compound & symmetry & system & theory & result \\
\hline
Zr2N & P42/mnm & (001) surface, 4.9 Å film & PBEsol & mean distance to the nearest neighbour 2.120 Å; distance between the film's outermost nuclei 3.139 Å; shortest distance between two atoms 2.069 Å \\
ordered Hf$_{0.5}$Zr$_{0.5}$Se$_{2}$ & No. 12 & two-dimensional crystal, 1 layer & PBE+D3(BJ) & mean distance to the nearest neighbour 2.677 Å; height between the outermost atoms 3.183 Å; lattice constant a 3.743 Å; lattice constant b 6.475 Å \\
TiSi2 & - & (001) film, about 9 Å thick, with Ta for the outermost Ti & PBE & mean distance to the nearest neighbour 2.556 Å; height between the outermost atoms 6.624 Å; distance from a replaced site to the nearest atom of the rest of the film 2.539 Å \\
CdIn$_{2}$ & No. 12 & (0 0 1) surface, 15.2 Å film & PBEsol & mean distance to the nearest neighbour 3.115 Å; distance between the film's outermost nuclei 12.49 Å; shortest distance between two atoms 3.100 Å \\
CoNiSi$_{2}$ & No. 4 & (1 0 0) surface, 4.4 Å film & PBEsol & mean distance to the nearest neighbour 2.267 Å; distance between the film's outermost nuclei 2.810 Å; shortest distance between two atoms 2.247 Å \\
BaSi & No. 63 & (1 0 0) surface, 12.3 Å film & r2SCAN & mean distance to the nearest neighbour 2.929 Å; distance between the film's outermost nuclei 10.15 Å; shortest distance between two atoms 2.433 Å \\
rock-salt CaSe & - & (1 1 0) surface, 10.4 Å film & r2SCAN & mean distance to the nearest neighbour 2.902 Å; distance between the film's outermost nuclei 8.461 Å; shortest distance between two atoms 2.843 Å \\
ordered Hf$_{0.5}$Zr$_{0.5}$SeTe & No. 10 & two-dimensional crystal, 2 layers & PBE+D3(BJ) & mean distance to the nearest neighbour 2.742 Å; height between the outermost atoms 10.21 Å; mean spacing of the layers 6.440 Å \\
HfVN$_{2}$ & No. 187 & (11-20) surface, 4.5 Å film & PBE & mean distance to the nearest neighbour 1.944 Å; distance between the film's outermost nuclei 2.993 Å; shortest distance between two atoms 1.861 Å \\
matlockite (PbFCl) & P4/nmm & (100) surface, 6.1 Å film & PBEsol & mean distance to the nearest neighbour 2.581 Å; distance between the film's outermost nuclei 4.340 Å; shortest distance between two atoms 2.324 Å \\
ZrTiSi2 & - & (100) film, about 8 Å thick (on the ordered crystal's own axes), with Ta for the outermost Ti & PBE & mean distance to the nearest neighbour 2.514 Å; height between the outermost atoms 5.839 Å; distance from a replaced site to the nearest atom of the rest of the film 2.495 Å \\
wurtzite ZnSe & - & (10-10) surface, 10.3 Å film & PBEsol & mean distance to the nearest neighbour 2.390 Å; distance between the film's outermost nuclei 8.468 Å; shortest distance between two atoms 2.324 Å \\
MgCdZnO$_{3}$ & No. 156 & (11-20) surface, 6.3 Å film & PBE & mean distance to the nearest neighbour 1.985 Å; distance between the film's outermost nuclei 5.228 Å; shortest distance between two atoms 1.910 Å \\
TaWS$_{4}$ & No. 8 & two-dimensional crystal, 1 layer & PBE+D3(BJ) & mean distance to the nearest neighbour 2.427 Å; height between the outermost atoms 3.150 Å; lattice constant a 3.243 Å; lattice constant b 5.629 Å \\
eta-AuSn$_{4}$ & No. 68 & (0 0 1) surface, 6.4 Å film & PBEsol & mean distance to the nearest neighbour 2.700 Å; shortest distance between two atoms 2.683 Å \\
Nb2CN & Imm2 & (100) surface, 9.0 Å film & PBE & mean distance to the nearest neighbour 2.152 Å; distance between the film's outermost nuclei 7.308 Å; shortest distance between two atoms 2.020 Å \\